First-principles data

compound & space group & case & theory & DOS near EF (about ±0.4 eV) [states/eV per atom] \\
\hline
Hf3InN & Cmcm & neutral Hf vacancy (15-fold site), 30-atom cell & DFT (PBEsol) & 0.556 \\